Calculated properties

rhombohedral SrFe<sub>2</sub>HfO<sub>6</sub> (R3, #146), neutral vacancy on the Sr sublattice, 40-atom supercell
functional: BLYP
net magnetic moment of the simulation cell (spin only): 2 Bohr magnetons
largest local spin magnetic moment μ<sub>spin</sub>: 3.679 Bohr magnetons